beta-Si3N4, Ta_i center, charge +2, spin 3/2, about S6 symmetry, nucleus: N with 3 Si at 1.72 to 1.74 Å, 3.28 Å from the atom with the most spin, mean of 6 alike
functional: r2SCAN on HSE06 geometries
remark: in a test radical the isotropic part was over 25% off the all-electron value
¹⁴N Fermi contact hyperfine constant: 1.86 MHz
¹⁴N anisotropic hyperfine constant b (A∥ = a + 2b): 0.52 MHz

wurtzite AlN with La on 33.3% of the cation sites, (0001) film at +2% biaxial strain, one quasi-random Al32La16N48 cell
functional: DFT (r2SCAN)
remark: not checked against measurements
a-axis lattice constant: 3.454 Å
c-axis length: 5.320 Å

a shorted capacitor of polar (Pca21) Hf0.5Zr0.5O2 (001) between Mo(110) electrodes, 8 cation planes thick, ordered alloy, bcc Mo strained to fit the film, abrupt single-domain model, polarization counted from cubic fluorite, with Nb in place of all the outermost cations and 1/2 O added for each outermost cation at its top interface, polarized toward the top interface, at the interface that the polarization points away from
functional: r2SCAN+rVV10
remark: not checked against measurements
film–electrode spacing, measured from the outermost cations to the first electrode plane: 2.79 Å
vertical buckling in the electrode's terminating layer at the interface: 0.27 Å
electrode Bader charge (half nearest the interface): 3.07 e/nm²
average net charge on the film's outermost oxygen atoms from Bader analysis: -1.24 e
z(outermost O) − z(outermost cations) in the film (z pointing outward): 1.48 Å

SrTiO3 with an amorphous structure, reaction Sr-O + H2O → Sr-OH + H-O of one molecule with one Sr-O bond, site-averaged over 3 representative bonds
functional: r2SCAN+rVV10
remark: this method missed its lab check on reaction energies; a learned potential made the glass; the search is unsure in glasses with a metal; at some sites the attacked bond doesn't fully break
E(product) − E(empty glass) − E(free molecule): -0.18 eV

the transition state in the aqueous cleavage of the Si-C bond of Si(CH3)2(OH)-CH3 (a cluster model of a low-k organosilicate) by F⁻, 3 further explicit waters, etchant at 1 mol/L, direct path with no adduct; at this point: Si-F forms, Si-C breaks and H transfer
functional: ωB97M-V/SMD//B3LYP-D4
bond order (Wiberg) of the Si–C linkage to the departing fragment: 0.23
IAO charge on the central Si atom: 1.69 e
net atomic charge of the leaving C from IAO population analysis: -0.99 e
bond order (Wiberg) of the nascent Si–F bond: 0.50

gaseous FeCpH(CO)2, name: dicarbonyl(cyclopentadienyl)hydridoiron
functional: ωB97M-V//ωB97X-D3(BJ)
weight of Fe-centered 3d orbitals in the relaxed anion's excess-electron orbital: 56 %
weight of C-centered 2p orbitals in the relaxed anion's excess-electron orbital: 24 %
weight of C-centered 2s orbitals in the relaxed anion's excess-electron orbital: 12 %
residual weight of the relaxed anion's extra-electron orbital after projecting out the occupied free-atom shells: 5 %
r_rms (added-electron orbital, anion at its optimized geometry): 1.7 Å

isolated Ne⁰–Cs⁰ atom pair, lowest-lying state found, measured from the free-atom dissociation limit
functional: scalar-relativistic r2SCAN
remark: not checked against measurements
interatomic potential at 3.25 Å: 0.033 eV

gallium-doped Al0.67Sc0.33N, hexagonal BN-like polymorph with planarity enforced, 8.33% cation-site doping, on a wurtzite-phase (0001) template at -1% epitaxial strain, single quasirandom Al28Sc16Ga4N48 supercell
functional: HSE06 on r2SCAN+rVV10 geometries
remark: this method missed its lab check
computed bandgap energy (counting any defect levels): 2.7 eV